According to r²SCAN, Mo3Cr [Cmmm, #65] has a heat of formation of 0.08 eV per atom. At the r2SCAN+rVV10 level, K2CeMgSe4 [P2/m] shows a heat of formation of -1.65 eV per atom. According to r²SCAN, W4Rh5Zn [P4/mmm, #123] has a heat of formation of -0.23 eV per atom. At the r2SCAN+U+rVV10 level, Ag4CuCl7 [Cm, #8] shows a heat of formation of -0.61 eV per atom. According to r²SCAN, La3ScMg2 [P4/mmm] has a heat of formation of -0.04 eV per atom. At the r²SCAN level, ZrFeGa5 [P4/mmm, #123] shows a heat of formation of -0.34 eV per atom. At the r²SCAN level, Co2Pd3Pt [C2/m, #12] shows a heat of formation of -0.03 eV per atom. According to r2SCAN+rVV10, Tl3Ce2NpS6 [C2/m, #12] has a heat of formation of -1.62 eV per atom. At the r²SCAN level, BaGeIrO6 [P312, #149] shows a heat of formation of -1.70 eV per atom. According to r²SCAN, Pd2AgZn5 [I4/mmm, #139] has a heat of formation of -0.30 eV per atom. According to r²SCAN, CuMgAuO4 [Imma, #74] has a heat of formation of -1.04 eV per atom. At the r2SCAN+rVV10 level, PdTe2Se2 [C2/m] shows a heat of formation of -0.14 eV per atom. At the r²SCAN level, ordered Ba0.2Ca0.8Au [P4/mmm, #123] shows a heat of formation of -0.79 eV per atom. According to r2SCAN+U, Mn2TiSnO6 [R3, #146] has a heat of formation of -2.37 eV per atom. At the r2SCAN+rVV10 level, Hg2SnS [P21/m, #11] shows a heat of formation of -0.21 eV per atom. According to r²SCAN, TlAgHg2F8 [Pmmm, #47] has a heat of formation of -1.66 eV per atom. At the r²SCAN level, CsPu2F7 [Cmmm, #65] shows a heat of formation of -3.89 eV per atom. According to r²SCAN, Ti4Zn3Al [Pmmm] has a heat of formation of -0.31 eV per atom. At the r2SCAN+rVV10 level, NaMgIn2Cl5 [Cmc21, #36] shows a heat of formation of -1.61 eV per atom. At the r²SCAN level, SrLa2Cu2O6 [I4/mmm, #139] shows a heat of formation of -2.53 eV per atom. According to r²SCAN, La3RhPd2 [Cmmm, #65] has a heat of formation of -0.75 eV per atom. According to r²SCAN, ZnInF5 [C2/c, #15] has a heat of formation of -2.65 eV per atom. At the r2SCAN+U level, AgNiF4 [P21/c, #14] shows a heat of formation of -1.80 eV per atom. At the r²SCAN level, Ba3Ni4As4 [Pmmm, #47] shows a heat of formation of -0.66 eV per atom.